{"compound": "TaSe3", "space_group": "P21/m", "system": "wavelength: 633, thickness: 10", "method": "DFT (r2SCAN)", "yellowness b*": 5, "chroma C*": 5, "share of sunlight that a flat surface absorbs [%]": 59, "transmittance of daylight through a film 10 nm thick [%]": 43, "width of the hyperbolic range of photon energy [eV]": 0.05, "contrast of the reflectance between polarisations at 633 nm [points]": 32}
{"compound": "Ca4ZrIr", "space_group": "P4/nmm", "system": "wavelength: 633, thickness: 10", "method": "DFT (PBEsol)", "yellowness b*": 15, "chroma C*": 15, "share of sunlight that a flat surface absorbs [%]": 44, "transmittance of daylight through a film 10 nm thick [%]": 56, "width of the hyperbolic range of photon energy [eV]": 0.00, "contrast of the reflectance between polarisations at 633 nm [points]": 7}
{"compound": "CaTi3N4", "space_group": "R-3m", "system": "wavelength: 555, thickness: 200", "method": "DFT (PBEsol)", "yellowness b*": -15, "chroma C*": 16, "share of sunlight that a flat surface absorbs [%]": 49, "transmittance of daylight through a film 200 nm thick [%]": 2, "width of the hyperbolic range of photon energy [eV]": 0.09, "contrast of the reflectance between polarisations at 555 nm [points]": 4}
{"compound": "Mg14Ti7O12N9", "space_group": "P-3m1", "system": "wavelength: 555, thickness: 200", "method": "DFT (PBEsol)", "yellowness b*": -11, "chroma C*": 15, "share of sunlight that a flat surface absorbs [%]": 64, "transmittance of daylight through a film 200 nm thick [%]": 7, "width of the hyperbolic range of photon energy [eV]": 0.34, "contrast of the reflectance between polarisations at 555 nm [points]": 4}
{"compound": "Sr16NiGa4Si27", "space_group": "P-6m2", "system": "wavelength: 633, thickness: 10", "method": "r²SCAN+rVV10", "yellowness b*": 6, "chroma C*": 6, "share of sunlight that a flat surface absorbs [%]": 47, "transmittance of daylight through a film 10 nm thick [%]": 44, "width of the hyperbolic range of photon energy [eV]": 0.00, "contrast of the reflectance between polarisations at 633 nm [points]": 10}
{"compound": "Sc15Os5C19", "space_group": "Cm", "system": "wavelength: 633, thickness: 10", "method": "r²SCAN+rVV10", "yellowness b*": 1, "chroma C*": 2, "share of sunlight that a flat surface absorbs [%]": 53, "transmittance of daylight through a film 10 nm thick [%]": 29, "width of the hyperbolic range of photon energy [eV]": 0.00, "contrast of the reflectance between polarisations at 633 nm [points]": 14}
{"compound": "MgAlTi6N8", "space_group": "Fm-3m", "system": "wavelength: 633, thickness: 10", "method": "DFT (PBEsol)", "yellowness b*": -10, "chroma C*": 19, "share of sunlight that a flat surface absorbs [%]": 42, "transmittance of daylight through a film 10 nm thick [%]": 70, "width of the hyperbolic range of photon energy [eV]": 0.00, "contrast of the reflectance between polarisations at 633 nm [points]": 0}
{"compound": "GaSn2Ge2", "space_group": "I-4", "system": "wavelength: 633, thickness: 10", "method": "r²SCAN+rVV10", "yellowness b*": -5, "chroma C*": 6, "share of sunlight that a flat surface absorbs [%]": 56, "transmittance of daylight through a film 10 nm thick [%]": 45, "width of the hyperbolic range of photon energy [eV]": 0.00, "contrast of the reflectance between polarisations at 633 nm [points]": 1}
{"compound": "Rh2Ir", "space_group": "R-3m", "system": "wavelength: 633, thickness: 10", "method": "DFT (PBEsol)", "yellowness b*": 1, "chroma C*": 2, "share of sunlight that a flat surface absorbs [%]": 20, "transmittance of daylight through a film 10 nm thick [%]": 8, "width of the hyperbolic range of photon energy [eV]": 0.00, "contrast of the reflectance between polarisations at 633 nm [points]": 7}
{"compound": "MnCd2In4Pb2", "space_group": "C2/m", "system": "wavelength: 633, thickness: 10", "method": "DFT (r2SCAN)", "yellowness b*": 2, "chroma C*": 2, "share of sunlight that a flat surface absorbs [%]": 20, "transmittance of daylight through a film 10 nm thick [%]": 17, "width of the hyperbolic range of photon energy [eV]": 0.00, "contrast of the reflectance between polarisations at 633 nm [points]": 4}
{"compound": "Co2Ti10N5I3", "space_group": "P-4m2", "system": "wavelength: 555, thickness: 200", "method": "DFT (r2SCAN)", "yellowness b*": 4, "chroma C*": 9, "share of sunlight that a flat surface absorbs [%]": 53, "transmittance of daylight through a film 200 nm thick [%]": 0.00, "width of the hyperbolic range of photon energy [eV]": 0.00, "contrast of the reflectance between polarisations at 555 nm [points]": 4}
{"compound": "LiMg4HgSi", "space_group": "P4/mmm", "system": "wavelength: 200, thickness: 10", "method": "DFT (r2SCAN)", "yellowness b*": -7, "chroma C*": 8, "share of sunlight that a flat surface absorbs [%]": 46, "transmittance of daylight through a film 10 nm thick [%]": 17, "width of the hyperbolic range of photon energy [eV]": 0.00, "contrast of the reflectance between polarisations at 200 nm [points]": 3}
{"compound": "Ho5CuBi3", "space_group": "P63/mcm", "system": "wavelength: 633, thickness: 10", "method": "DFT (r2SCAN)", "yellowness b*": 0.0, "chroma C*": 1, "share of sunlight that a flat surface absorbs [%]": 52, "transmittance of daylight through a film 10 nm thick [%]": 30, "width of the hyperbolic range of photon energy [eV]": 0.00, "contrast of the reflectance between polarisations at 633 nm [points]": 1}
{"compound": "Li10Ca9La6Mg4Au16Te15", "space_group": "P4/mmm", "system": "wavelength: 633, thickness: 10", "method": "DFT (r2SCAN)", "yellowness b*": 34, "chroma C*": 35, "share of sunlight that a flat surface absorbs [%]": 48, "transmittance of daylight through a film 10 nm thick [%]": 61, "width of the hyperbolic range of photon energy [eV]": 0.04, "contrast of the reflectance between polarisations at 633 nm [points]": 32}
{"compound": "SrPd2Al2", "space_group": "I4/mmm", "system": "wavelength: 633, thickness: 10", "method": "DFT (PBEsol)", "yellowness b*": 25, "chroma C*": 26, "share of sunlight that a flat surface absorbs [%]": 26, "transmittance of daylight through a film 10 nm thick [%]": 54, "width of the hyperbolic range of photon energy [eV]": 0.00, "contrast of the reflectance between polarisations at 633 nm [points]": 4}
{"compound": "Ac2Te3S2", "space_group": "Cmcm", "system": "wavelength: 633, thickness: 10", "method": "DFT (r2SCAN)", "yellowness b*": 32, "chroma C*": 32, "share of sunlight that a flat surface absorbs [%]": 39, "transmittance of daylight through a film 10 nm thick [%]": 86, "width of the hyperbolic range of photon energy [eV]": 2.27, "contrast of the reflectance between polarisations at 633 nm [points]": 66}
{"compound": "NbTeS4", "space_group": "P-1", "system": "wavelength: 633, thickness: 10", "method": "DFT (r2SCAN)", "yellowness b*": 2, "chroma C*": 7, "share of sunlight that a flat surface absorbs [%]": 62, "transmittance of daylight through a film 10 nm thick [%]": 71, "width of the hyperbolic range of photon energy [eV]": 1.07, "contrast of the reflectance between polarisations at 633 nm [points]": 33}
{"compound": "Ir2B3", "space_group": "P63/mmc", "system": "wavelength: 633, thickness: 10", "method": "DFT (r2SCAN)", "yellowness b*": 2, "chroma C*": 3, "share of sunlight that a flat surface absorbs [%]": 42, "transmittance of daylight through a film 10 nm thick [%]": 28, "width of the hyperbolic range of photon energy [eV]": 0.00, "contrast of the reflectance between polarisations at 633 nm [points]": 24}
{"compound": "LaNiO3", "space_group": "R-3c", "system": "wavelength: 555, thickness: 200", "method": "DFT (PBEsol)", "yellowness b*": 29, "chroma C*": 29, "share of sunlight that a flat surface absorbs [%]": 55, "transmittance of daylight through a film 200 nm thick [%]": 0.00, "width of the hyperbolic range of photon energy [eV]": 0.00, "contrast of the reflectance between polarisations at 555 nm [points]": 2}
{"compound": "Y2RhAg", "space_group": "Fm-3m", "system": "wavelength: 633, thickness: 10", "method": "DFT (PBEsol)", "yellowness b*": 1, "chroma C*": 6, "share of sunlight that a flat surface absorbs [%]": 42, "transmittance of daylight through a film 10 nm thick [%]": 34, "width of the hyperbolic range of photon energy [eV]": 0.00, "contrast of the reflectance between polarisations at 633 nm [points]": 0}
{"compound": "ZnAl5", "space_group": "P63/mmc", "system": "wavelength: 633, thickness: 10", "method": "DFT (PBEsol)", "yellowness b*": 1, "chroma C*": 1, "share of sunlight that a flat surface absorbs [%]": 7, "transmittance of daylight through a film 10 nm thick [%]": 10, "width of the hyperbolic range of photon energy [eV]": 0.00, "contrast of the reflectance between polarisations at 633 nm [points]": 1}
{"compound": "Y2ZrIr", "space_group": "Pnma", "system": "wavelength: 633, thickness: 10", "method": "DFT (r2SCAN)", "yellowness b*": 5, "chroma C*": 5, "share of sunlight that a flat surface absorbs [%]": 45, "transmittance of daylight through a film 10 nm thick [%]": 28, "width of the hyperbolic range of photon energy [eV]": 0.00, "contrast of the reflectance between polarisations at 633 nm [points]": 6}
{"compound": "Bi8Te", "space_group": "Pnma", "system": "wavelength: 633, thickness: 10", "method": "r²SCAN+rVV10", "yellowness b*": 2, "chroma C*": 2, "share of sunlight that a flat surface absorbs [%]": 24, "transmittance of daylight through a film 10 nm thick [%]": 13, "width of the hyperbolic range of photon energy [eV]": 0.00, "contrast of the reflectance between polarisations at 633 nm [points]": 12}
{"compound": "BaScSi", "space_group": "P4/nmm", "system": "wavelength: 633, thickness: 10", "method": "r²SCAN+rVV10", "yellowness b*": 1, "chroma C*": 2, "share of sunlight that a flat surface absorbs [%]": 59, "transmittance of daylight through a film 10 nm thick [%]": 30, "width of the hyperbolic range of photon energy [eV]": 0.00, "contrast of the reflectance between polarisations at 633 nm [points]": 4}
{"compound": "yttrium tritelluride", "space_group": "P21/m", "system": "wavelength: 795, thickness: 10", "method": "r²SCAN+rVV10", "yellowness b*": -2, "chroma C*": 2, "share of sunlight that a flat surface absorbs [%]": 63, "transmittance of daylight through a film 10 nm thick [%]": 48, "width of the hyperbolic range of photon energy [eV]": 0.04, "contrast of the reflectance between polarisations at 795 nm [points]": 35}
{"compound": "Sr3Ca2Ge", "space_group": "P4132", "system": "wavelength: 633, thickness: 10", "method": "DFT (r2SCAN)", "yellowness b*": 6, "chroma C*": 7, "share of sunlight that a flat surface absorbs [%]": 41, "transmittance of daylight through a film 10 nm thick [%]": 48, "width of the hyperbolic range of photon energy [eV]": 0.00, "contrast of the reflectance between polarisations at 633 nm [points]": 0}
{"compound": "Ca4TlPb3", "space_group": "Im-3m", "system": "wavelength: 800, thickness: 10", "method": "DFT (PBEsol)", "yellowness b*": 10, "chroma C*": 14, "share of sunlight that a flat surface absorbs [%]": 28, "transmittance of daylight through a film 10 nm thick [%]": 49, "width of the hyperbolic range of photon energy [eV]": 0.00, "contrast of the reflectance between polarisations at 800 nm [points]": 0}
{"compound": "TaNb2N4", "space_group": "P4/mmm", "system": "wavelength: 633, thickness: 10", "method": "DFT (PBEsol)", "yellowness b*": 8, "chroma C*": 13, "share of sunlight that a flat surface absorbs [%]": 37, "transmittance of daylight through a film 10 nm thick [%]": 26, "width of the hyperbolic range of photon energy [eV]": 0.00, "contrast of the reflectance between polarisations at 633 nm [points]": 13}
{"compound": "Ba2Pd", "space_group": "I41/amd", "system": "wavelength: 633, thickness: 10", "method": "DFT (PBEsol)", "yellowness b*": 14, "chroma C*": 14, "share of sunlight that a flat surface absorbs [%]": 50, "transmittance of daylight through a film 10 nm thick [%]": 45, "width of the hyperbolic range of photon energy [eV]": 0.00, "contrast of the reflectance between polarisations at 633 nm [points]": 9}
{"compound": "Mg23Sb3N3", "space_group": "P4mm", "system": "wavelength: 800, thickness: 10", "method": "DFT (r2SCAN)", "yellowness b*": 18, "chroma C*": 18, "share of sunlight that a flat surface absorbs [%]": 27, "transmittance of daylight through a film 10 nm thick [%]": 46, "width of the hyperbolic range of photon energy [eV]": 0.08, "contrast of the reflectance between polarisations at 800 nm [points]": 7}
{"compound": "CaMg3Cu20CdZn15", "space_group": "R3m", "system": "wavelength: 633, thickness: 10", "method": "DFT (r2SCAN)", "yellowness b*": 3, "chroma C*": 10, "share of sunlight that a flat surface absorbs [%]": 21, "transmittance of daylight through a film 10 nm thick [%]": 38, "width of the hyperbolic range of photon energy [eV]": 0.00, "contrast of the reflectance between polarisations at 633 nm [points]": 10}
{"compound": "Pr2MgSn4", "space_group": "Pnma", "system": "wavelength: 633, thickness: 10", "method": "DFT (PBEsol)", "yellowness b*": 2, "chroma C*": 2, "share of sunlight that a flat surface absorbs [%]": 38, "transmittance of daylight through a film 10 nm thick [%]": 19, "width of the hyperbolic range of photon energy [eV]": 0.00, "contrast of the reflectance between polarisations at 633 nm [points]": 5}